{"formula": "ZrSb", "sg": "Cmcm, no. 63", "xc": "DFT-r2SCAN", "maximum ρλ over the transport axes [×10⁻¹⁶ Ω m²]": 36.4, "transport spin polarization Pt [%]": 6}
{"formula": "MnAu4Sn", "sg": "P4/mmm", "xc": "DFT-r2SCAN", "maximum ρλ over the transport axes [×10⁻¹⁶ Ω m²]": 38.6}
{"formula": "UZr₃N₄", "sg": "P2/c, no. 13", "xc": "DFT-r2SCAN", "maximum ρλ over the transport axes [×10⁻¹⁶ Ω m²]": 22.3}
{"formula": "CaAu2Bi", "sg": "Amm2", "xc": "DFT-r2SCAN", "maximum ρλ over the transport axes [×10⁻¹⁶ Ω m²]": 16.6}
{"formula": "VRh₄Pt₂", "sg": "C2/m, no. 12", "xc": "DFT-r2SCAN", "maximum ρλ over the transport axes [×10⁻¹⁶ Ω m²]": 13.2}
{"formula": "ZrPd₂Pt₅", "sg": "Fmmm, no. 69", "xc": "DFT-r2SCAN", "maximum ρλ over the transport axes [×10⁻¹⁶ Ω m²]": 13.9}
{"formula": "Y₂ZrIr₄Ge₃", "sg": "P4̄m2, no. 115", "xc": "DFT-r2SCAN", "maximum ρλ over the transport axes [×10⁻¹⁶ Ω m²]": 36.0}
{"formula": "MnFeRh₆", "sg": "P4/mmm, no. 123", "xc": "DFT-r2SCAN", "maximum ρλ over the transport axes [×10⁻¹⁶ Ω m²]": 9.15, "transport spin polarization Pt [%]": -7}
{"formula": "BaAg₂Ga₅", "sg": "Immm, no. 71", "xc": "DFT-r2SCAN", "maximum ρλ over the transport axes [×10⁻¹⁶ Ω m²]": 18.1}
{"formula": "BaPd₅Sn₃", "sg": "Cmcm, no. 63", "xc": "DFT-r2SCAN", "maximum ρλ over the transport axes [×10⁻¹⁶ Ω m²]": 30.9}
{"formula": "Zr4RuRh3", "sg": "I4/mmm", "xc": "DFT-r2SCAN", "maximum ρλ over the transport axes [×10⁻¹⁶ Ω m²]": 9.40}
{"formula": "La4AuIn3", "sg": "P4/mmm", "xc": "DFT-r2SCAN", "maximum ρλ over the transport axes [×10⁻¹⁶ Ω m²]": 21.8, "transport spin polarization Pt [%]": -5}